1. uncoated rutile-phase TiO<sub>2</sub>(110), ordered monolayer of the carboxylic acid C13H26O2 (R-COOH → RCOO* + H*, R = dodecyl, H* on a surface anion): r2SCAN+rVV10 on rev-vdW-DF2 geometries (remark: not checked against measurements; sensitive to the slab's thickness; a small difference, which magnifies errors) reaction energy per added molecule (on going from 2.61 to 3.49 per nm², negative if favourable) -2.3 eV
2. Ni<sub>2</sub>Si (space group Pnma, #62), Ta<sub>Si</sub>: PBEsol on r2SCAN geometries (remark: not checked against measurements) solution energy (against bulk Ta and bulk Si) 1.81 eV
3. a single Nb adatom on bare NiAl(110): transition-state theory on rev-vdW-DF2 with r2SCAN+rVV10's prefactor (remark: the same calculation in r2SCAN+rVV10 missed its lab check on barriers) rate per path of hopping in the easiest direction (25 °C) 23 s⁻¹, rate per path of hopping in the easiest direction (100 °C) 5400 s⁻¹, rate per path of hopping in the easiest direction (250 °C) 2.7e+06 s⁻¹, rate per path of hopping in the easiest direction (400 °C) 8.6e+07 s⁻¹
4. SiO<sub>2</sub> glass with six Si atoms per OH group (represented by Si<sub>36</sub>O<sub>75</sub>H<sub>6</sub>), reaction Si-OH + H2S → Si-SH + H2O of one molecule with one Si-OH bond, for cleavage of one typical Si–O bond of length 1.62 Å, Si center bound to 4 O, departing O bound to 1 H and 1 Si, Si–O–H angle 114°: rev-vdW-DF2 on r2SCAN+rVV10 geometries (remark: not checked against measurements; the glass is a bond-switching model) energy of the molecule beside the bond before it reacts (relative to the free gas and the empty glass) -0.47 eV
5. amorphous In-Ga-Zn oxide (In:Ga:Zn = 3:2:1), O atom (neighbours Ga at 1.81 Å (which has 4 O), Zn at 2.00 Å (4 O), In at 2.08 Å (5 O); 2.46 Å from the defect) at an O vacancy (charge +2; the missing O was bonded to 1 In, 1 Ga and 1 Zn; nearest metals In at 2.2 Å, Ga at 2.5 Å, Zn at 2.7 Å, Zn at 2.7 Å and In at 3.5 Å), 1 eV broadening, energy scale calibrated to ZnO's measured peak: LAK with a full core hole on r2SCAN geometries (remark: such values missed their lab check; a learned potential made the glass) onset of the O K-edge absorption (where the cross-section reaches 0.25 Mb) 531.41 eV, centroid of the O K-edge absorption (over 528 to 548 eV) 538.50 eV, peak energy of the O K-edge absorption (1st of 2 peaks) 534.7 eV, peak energy of the O K-edge absorption (2nd of 2 peaks) 538.5 eV
6. rock-salt MgO, Sc<sub>Mg</sub>–B<sub>Mg</sub> center, charge -1, spin 1/2, about Cs symmetry, nucleus: Mg with 6 O at 2.05 to 2.12 Å, 3.31 Å from the atom with the most spin: r2SCAN on HSE06 geometries quadrupole coupling eQVzz/h of ²⁵Mg -0.90 MHz, net spin on the atom (in its Voronoi cell) 0.006 electrons
7. c-BAs, boron-site erbium: HSE (remark: not converged with the cell's size) zero phonon line (electron capture at charge +1) 1.30 eV, relaxation energy (electron capture at charge +1) 0.39 eV, mean phonon energy (electron capture at charge +1) 24 meV, classical barrier to nonradiative capture (electron capture at charge +1) 0.53 eV, emission peak if radiative (electron capture at charge +1) 0.91 eV, emission width at 300 K (electron capture at charge +1) 0.35 eV
8. Gd-doped layered hexagonal GaN (33.3% of cation sites, layers held flat), epitaxial constraint: wurtzite-phase (0001), biaxial strain -2%, single quasirandom configuration, Ga<sub>32</sub>Gd<sub>16</sub>N<sub>48</sub>: r²SCAN (remark: not checked against measurements) lattice constant a 3.345 Å, lattice constant c 5.883 Å
9. NH<sub>3</sub>-assisted Ge-Si hydrolysis step in aqueous etching of SiGe (modeled by the Ge(SiH<sub>3</sub>)<sub>2</sub>(OH)-SiH<sub>3</sub> cluster), 1 M etchant, 3 more waters treated explicitly, associative channel: r2SCAN-D4/SMD//B3LYP-D4 (remark: this method missed its lab check) Gibbs energy of the reactant complex relative to the separated reactants (25 °C) 13.1 kJ/mol, Gibbs energy of the first intermediate relative to the separated reactants (adduct, 25 °C) 42.5 kJ/mol, Gibbs energy of the second intermediate relative to the separated reactants (with the bond broken and a new group on the center, 25 °C) 112.9 kJ/mol, Gibbs energy of the third transition state relative to the separated reactants (H transfer, 25 °C) 104.2 kJ/mol, Gibbs energy of the product complex relative to the separated reactants (25 °C) 6.7 kJ/mol
10. Si(001)/SiO<sub>2</sub>/Hf<sub>0.5</sub>Zr<sub>0.5</sub>O<sub>2</sub> stack, O atom (bonded to 2 Si at 1.67 Å with an angle of 164°; 2.7 Å from the defect's centre; 2.8 Å into the amorphous SiO2 from the Si/SiO2 interface at the channel's lower face) at interstitial H (charge +1; 2.8 Å into the amorphous SiO2 from the SiO2/Hf0.5Zr0.5O2 interface nearest the channel's lower face) in a stack: PBEsol ΔSCF on HSE06 geometries (remark: atoms' shifts narrowly missed their lab check; one small model of the interface) core-level O 1s binding-energy shift (relative to the same atom without the defect) 0.33 eV, initial-state part of the O 1s shift (relative to the same atom without the defect) 0.36 eV, final-state (screening) part of the O 1s shift (relative to the same atom without the defect) -0.03 eV
11. β-phase Si<sub>3</sub>N<sub>4</sub> (0001) surface with areal densities of 6.0 NH<sub>2</sub>/nm² and 6.0 NH/nm², band of the C-C stretch of CH2 bonded to C and Si (mixed with the C-C stretch of CH3 bonded to C; rock of CH3 bonded to C; the lower in wavenumber of 2 such; one mode per cell) at the reacting site after the step N-H* + Si(nPr)(OMe)3 → N-Si(nPr)(OMe)2* + MeOH, simulation cell of 1.5 nm²: r2SCAN+rVV10 (remark: not checked against measurements; the product may have lower forms) infrared intensity (per cell, field normal to the surface) 0.2 km/mol
12. interstitial Ta solute atom in organically modified silicate glass (SiCOH) with two methyl groups to every three Si, q = +2, average of the lowest-energy sites of the cells: r²SCAN (remark: the glass is a bond-switching model) Bader charge of Ta 2.22 e, net spin moment 1 μB
13. amorphous In-Zn oxide (In:Zn = 1:2), O atom (bonded to 3 In and 1 Zn; 3.76 Å from the defect) at interstitial H (charge +1; as a hydroxyl; nearest metals Zn at 2.3 Å, Zn at 2.4 Å, In at 2.5 Å, Zn at 2.5 Å and Zn at 2.6 Å): r²SCAN (remark: not checked against measurements; a learned potential made the glass; without the cell's charged background, about 0.2 eV higher per unit of positive charge; with the core hole its sign may differ) initial-state O 1s binding-energy shift (relative to its element's mean in the defect-free film) 0.00 eV, initial-state O 1s binding-energy shift (relative to the same atom without the defect) 0.01 eV
14. Ge(100) slab with I surface coverage of 3.1 atoms per square nanometre, built from the bare p(2×2) surface with buckled dimers, reaction HI(g) → I(surface) + 1/2 H2(g), cell area 1.28 nm²: r2SCAN+rVV10 (remark: this method missed its lab check on metals) mean reaction energy (from zero up to this coverage) -1.64 eV
15. amorphous GaZnO_x (Ga/Zn = 1/2), Zn atom (neighbours O at 1.92, 1.95 and 2.04 Å; nearest metal Zn at 2.66 Å; 1.81 Å from the defect) with the most spin in its sphere at an O vacancy holding one H (charge 0; as H on metal; the missing O was bonded to 4 Zn; nearest metals Zn at 1.5 Å, Zn at 1.6 Å, Zn at 1.8 Å, Zn at 2.4 Å and Zn at 3.5 Å): LAK on r2SCAN geometries (remark: not checked against measurements; a learned potential made the glass; the isotropic part lacks core polarization; this form is never the stable one in HSE06) isotropic ⁶⁷Zn hyperfine coupling 378 MHz, principal ⁶⁷Zn hyperfine value (smallest in size) 364 MHz, principal ⁶⁷Zn hyperfine value (middle in size) 368 MHz, principal ⁶⁷Zn hyperfine value (largest in size) 403 MHz
16. amorphous TiSi2O6, one Cl2 molecule, at one cell's bottleneck, in a ring of 7 Si and 7 O atoms, centred 1.69 Å from the nearest atom of the undisturbed glass, closest contact Cl to O 2.75 Å: r2SCAN on r2SCAN+rVV10 geometries (remark: not checked against measurements; a learned potential made the glass; for the intact gas, which may also react with the glass) barrier to permeation (highest point of the easiest path through the glass, relative to the free gas) 2.13 eV, barrier to diffusion (highest point of the easiest path through the glass, relative to the lowest site) 2.42 eV
17. Al<sub>2</sub>O<sub>3</sub> on InGaZn<sub>4</sub>O<sub>7</sub> (both amorphous), O atom (bonded to 1 H at 0.97 Å, 1 Ga at 1.88 Å, 1 Zn at 1.96 Å and 1 In at 2.30 Å; bonded to the added H; 4.2 Å into the amorphous InGaZn4O7 from the interface) at C on O's site with added H (charge +7; 2.8 Å into the amorphous InGaZn4O7 from the interface) in a stack: PBEsol ΔSCF on HSE06 geometries (remark: atoms' shifts narrowly missed their lab check; one small model of the interface; includes a wider rearrangement of the stack; an unsure alignment; atoms move off their sites) core-level O 1s binding-energy shift (relative to the mean line inside the amorphous InGaZn4O7 without the defect) 2.72 eV, initial-state part of the O 1s shift (relative to the mean line inside the amorphous InGaZn4O7 without the defect) 1.77 eV, final-state (screening) part of the O 1s shift (relative to the mean line inside the amorphous InGaZn4O7 without the defect) 0.95 eV
18. ScF3(100) at its sixfold site, reaction Sc* + 3 F* + CO(g) → Sc vacancy + ScF3(CO)(g) at a top Sc atom (originally bonded to 6 F), 1.62 nm² cell: ωB97M-V//r2SCAN+rVV10 (remark: not checked against measurements; includes a rearrangement of the surface; the vacancy's form may be peculiar to r2SCAN+rVV10) overall reaction energy per atom removed 4.03 eV
19. low-density a-InGaZnO<sub>4</sub> model with ρ = 4.75 g·cm⁻³, H atom (neighbours In at 1.88 Å (which has 4 O), In at 1.97 Å (4 O); nearest O at 2.73 and 2.85 Å) at an O vacancy holding one H (charge 0; as H on metal; the missing O was bonded to 3 In; nearest metals In at 2.3 Å, In at 2.3 Å, In at 3.0 Å, Zn at 3.2 Å and Ga at 3.2 Å): LAK on r2SCAN geometries (remark: a learned potential made the glass; this form is never the stable one in HSE06) net s spin on the atom (in its PAW sphere) 0.016 electrons
20. bare Ru(0001) surface, band of the antisymmetric deformation of CH3 bonded to C (mixed with the bend of CH bonded to two C and Ru; the highest in wavenumber of 3 such; 7 modes per cell) at the reacting site after the step Cu(acac)2 → Cu(acac)* + acac*, simulation cell of 1.0 nm²: r2SCAN+rVV10 (remark: such values missed their lab check in r2SCAN+rVV10; the product may have lower forms) harmonic wavenumber (intensity-weighted mean) 1449 cm-1, harmonic wavenumber with D in place of H 1125 cm-1
21. bilayer of GaSe-type Ga2SeTe (Se-Ga-Ga-Te from the bottom) in AbbA BccB stacking, anion positions in capital letters, lowest atomic plane first: HSE06 on r2SCAN+rVV10 geometries (remark: not checked against measurements) valence band maximum relative to the vacuum above (at Γ) -5.280 eV, share of the valence band maximum on layer 1 from the bottom 100 %, share of the valence band maximum on layer 2 from the bottom 0.00 %, conduction band minimum relative to the vacuum above (at Γ) -3.549 eV, share of the conduction band minimum on layer 1 from the bottom 19 %, share of the conduction band minimum on layer 2 from the bottom 81 %
22. a shorted capacitor of polar (Pca21) Hf0.5Zr0.5O2 (111) between Ru(0001) electrodes, 6 cation planes thick, ordered alloy, hcp Ru strained to fit the film, abrupt single-domain model, polarization counted from cubic fluorite, with Nb in place of the metal of the electrode's first plane at its top interface, polarized toward the top interface: RPBE on r2SCAN+rVV10 geometries (remark: the same calculation in HSE06 missed its lab check; the film became distorted at an interface) electron barrier (interface that the polarization points away from) 1.58 eV, electron barrier (interface that the polarization points toward) 1.08 eV, hole barrier (interface that the polarization points away from) 2.56 eV, hole barrier (interface that the polarization points toward) 3.05 eV
23. anatase-phase TiO<sub>2</sub> (space group I41/amd) with 1.56% of the O atoms replaced by H (9.1×10²⁰ cm⁻³), periodically repeated neutral dopants, lattice constants fixed at the undoped r2SCAN values, no SOC: LAK on r2SCAN geometries (remark: not checked against measurements) Fermi level above the conduction band edge (undoped host with as many electrons in jellium) 0.308 eV
24. o-Hf<sub>0.5</sub>Zr<sub>0.5</sub>O<sub>2</sub>(100) on a-SiO<sub>2</sub>, Si atom (bonded to 4 O at 1.58 to 1.70 Å; 4.7 Å from the defect's centre; 1.0 Å into the amorphous SiO2 from the interface) at an O vacancy with added 2 H (charge +4; 0.4 Å into the amorphous SiO2 from the interface) in a stack: PBEsol ΔSCF on HSE06 geometries (remark: atoms' shifts narrowly missed their lab check; one small model of the interface; the alloy is an ordered stand-in; the passivant doesn't stay bonded at the defect; the frozen core made Si's shifts 12% too large in test molecules) core-level Si 2p binding-energy shift (relative to the same atom without the defect) 1.01 eV, initial-state part of the Si 2p shift (relative to the same atom without the defect) 0.94 eV, final-state (screening) part of the Si 2p shift (relative to the same atom without the defect) 0.07 eV
25. the reaction Al(CH3CH(CH2)CH3)2* + CuI* → Al(CH3CH(CH2)CH3)2I* + Cu* on Al/Cu-terminated θ-CuAl2(101): RPBE//rev-vdW-DF2 (remark: this method puts whole depositions too far uphill) reaction energy (each species adsorbed separately) 0.10 eV
26. Ti<sub>5</sub>Si<sub>3</sub> (space group P6<sub>3</sub>/mcm, #193), bound F–vacancy pair, with the vacancy on the Si site,, F coordinated by 3 Ti, vacancy formation energy included, F referenced to F<sub>2</sub> gas and removed Si to elemental Si: r²SCAN (remark: not checked against measurements) solution energy (without zero-point energy) -0.32 eV, solution energy (with zero-point energy) -0.31 eV
27. α-NbO<sub>2</sub>, Li<sub>i</sub>, atoms exchanged with reservoirs of the pure elements: r2SCAN with HSE06 band edges (remark: a lower state may be missing; not checked against measurements) formation energy with Fermi level in mid gap -1.15 eV, most stable charge with Fermi level in mid gap 1 e
28. uncoated rutile-phase GeO<sub>2</sub>(110), ordered monolayer of the thiol C6H6S (R-SH → RS* + H*, R = phenyl, H* on a surface anion), 3-molecule cell, 4.2 molecules/nm²: rev-vdW-DF2 (remark: this kind of calculation missed its lab check; sensitive to the slab's thickness; not every molecule is bonded to the surface; protons moved, so the layer isn't quite the equation's product) monolayer thickness (from the uncoated surface's top atom to the molecules', not counting H) 5.0 Å
29. a free-standing (-111) film of 6 cation layers cut from monoclinic (P21/c) ZrO2, bare, doped with 2 In for Zr and 1 O vacancy per 44 Å² cell, dopants in the outermost cation layer: r2SCAN on r2SCAN+rVV10 geometries (remark: the same calculation in r2SCAN+rVV10 missed its lab check) segregation energy from the film's middle (negative if favorable) -0.811 eV per In
30. zinc-blende GaAs, Pb<sub>Ga</sub>, net charge +1 e: HSE06 (partly with r2SCAN force constants) + T-matrix (remark: not checked against measurements; the defect's scattering is probably a little low; a charged defect's resonance can depend on the cell's size; from a small supercell, whose images affect the defect strongly) lowest resonant phonon-scattering frequency (sharp or broad, from the scattering phase shifts) 1.7 THz
31. reaction SiH<sub>2</sub>(SiH<sub>3</sub>)-SiH<sub>3</sub> + H2O (Si-Si cleavage, aqueous, Si cluster model), 1 extra explicit H2O, pure water with no added etchant, direct, adduct-free: ωB97M-V/C-PCM//B3LYP-D4 (remark: this method missed its lab check; the change with temperature is unreliable) log10 of the Eyring rate per bond in s⁻¹ (80 °C, in pure water) -12.1, log10 of the Eyring rate per bond in s⁻¹ (160 °C, in pure water) -8.7
32. H-terminated GaN(0001)-(2×2) with N adatoms, reaction Ga(CH3)3(g) + H* → Ga(CH3)2* + CH4(g) (exchange with a surface group; the molecule's C atom bonds to the surface group's H atom, and the rest of the molecule stays on the surface) at a surface N adatom, surface supercell of 1.05 nm²: transition-state theory on rev-vdW-DF2//r2SCAN+rVV10 (remark: not checked against measurements; a lower path may exist) log10 of the rate constant of crossing the barrier in s⁻¹ (from the adsorbed state, 700 °C) 8.4, log10 of the rate constant of crossing the barrier in s⁻¹ (from the adsorbed state, 900 °C) 9.2